Computed values

[LDA] monoclinic InTaO₄, Au_{In}, 1 in every 4 substituted: calculated widest gap near the Fermi level = 1.723 eV, calculated gap between filled and empty levels = 0.047 eV
[EV93] Co₄PtNi₂(112̄0) surface (space group R3m), 6.4 Å thick (remark: doubtful): spin polarisation near the Fermi level = -74.00 %
[PET-MAD-S 1.6 (machine-learned potential)] Ta₃Nb₂Se₄ (space group Cm): energy of formation = -0.7 eV per atom
[r²SCAN] MnPdAl₂(110) surface (space group P4/mmm), 8.0 Å thick (remark: doubtful: it includes the strain energy of another functional's geometry): surface energy = 1.5 J/m²
[r²SCAN] AuSnSb (space group P213): lattice constant a = 6.687 Å, density = 9.716 g/cm³, mean distance to the nearest neighbour = 2.774 Å, shortest distance between two atoms = 2.773 Å
[PBEsol] ordered Cs₂AuAs₀.₅Sb₀.₅ (space group Amm2), neutral Au_{Sb}, 32 atoms per supercell, pure elements as reference: defect formation energy = 1.8 eV
[LDA] AgCu₄Sn (space group F4̄3m), In_{Sn}, 1 in every 4 substituted (remark: doubtful: it includes the strain energy of another functional's geometry): substitution energy = 0.0 eV
[PBEsol] TiNi₂ZnAl₄ (space group I4/mmm), Zr_{Ti}, 1 in every 4 substituted (remark: doubtful: it relaxed to a cell whose proportions differ from the given one's by over 8%): density of states within about 0.4 eV of the Fermi level = 0.420 states/eV per atom
[LDA] ordered Cd₀.₇₅Hg₀.₂₅S₀.₅Te₀.₅ (space group R3m), Bi_{Te} (next to 1 Cd and 3 Hg), 1 in every 8 substituted (remark: doubtful: the moment doesn't fit the electron count, so bands are partly filled on this k-mesh): net spin moment of the cell = 0.651 μB, largest spin moment on one atom = 0.243 μB
[PBEsol] ordered In₀.₇₅Al₀.₂₅As (space group Amm2), neutral V_{As} (next to 2 Al and 2 In), 32 atoms per supercell, pure elements as reference (remark: doubtful): defect formation energy = 3.0 eV
[HSE06] SrLa₄Pt₄(100) surface (space group I4/m), 14.3 Å thick: density of states within about 0.2 eV of the Fermi level = 0.529 states/eV per atom
[PBEsol] NbMn₄In (space group F4̄3m), Pb_{In}, 1 in every 4 substituted: substitution energy = 1.2 eV
[PBEsol] CaMg2Cu2 (space group I4/mmm): density of states within about 0.2 eV of the Fermi level = 0.480 states/eV per atom, shear modulus (Hill average) = 21.67 GPa, Young's modulus (Hill average) = 57.04 GPa, elastic constant C11 = 66.66 GPa, elastic constant C12 = 42.46 GPa, elastic constant C13 = 40.90 GPa
[revTPSS] Sr₂PdO₃(010) surface (space group Immm), 8.0 Å thick (remark: doubtful: it includes the strain energy of another functional's geometry): surface energy = 1.1 J/m²
[PBEsol] Mg2Rh5NiB2 (space group P4/mbm), neutral H interstitial, 40-atom cell, from the pure elements: defect formation energy = -0.3 eV
[r²SCAN] Ca₄GeS₅(100) surface (space group I4), 4.4 Å thick: electron affinity = 3.1 eV
[PBEsol] Ba₄SrSn₃O₁₂ (space group Im3̄m), neutral Snᵢ, 40 atoms per supercell, pure elements as reference (remark: doubtful): defect formation energy = -2.2 eV
[mBEEF] CeRh₂Sn₂(100) surface (space group P4/nmm), 4.4 Å thick (remark: doubtful: it includes the strain energy of another functional's geometry): surface energy = 0.9 J/m²
[MACE-MPA-0 (machine-learned potential)] La₃Al₅SnO₁₄ (space group P321): elastic constant C44 = 48.99 GPa, highest zone-centre vibration of the computed cell = 810.7 cm⁻¹, Poisson's ratio (Hill average) = 0.345, longitudinal speed of sound in a polycrystal = 6.178 km/s, transverse speed of sound in a polycrystal = 3.003 km/s, elastic Debye temperature = 427.2 K
[PBEsol] ordered Mg₀.₅Zn₀.₅O (space group Pm), N_{O} (site 2 of 6), 1 in every 16 substituted: substitution energy = 5.6 eV
[SevenNet-l3i5 (machine-learned potential)] CuAgB₂C₈N₈ (space group F4̄3m): energy of formation = 0.2 eV per atom
[HISS+SOC] ordered Cd₀.₂₅Hg₀.₅Zn₀.₂₅Te (space group P4̄m2), neutral Teᵢ, 32-atom simulation cell: calculated widest gap near the Fermi level = 0.949 eV, calculated gap between filled and empty levels = 0.949 eV
[LDA] RhNbSe₂Te₂ (space group Pm), two-dimensional crystal, 2 layers thick: calculated band gap = 0.0 eV
[LDA] AgHg₂BSe₄(100) surface (space group I4̄), 8.6 Å thick: ionization potential = 5.0 eV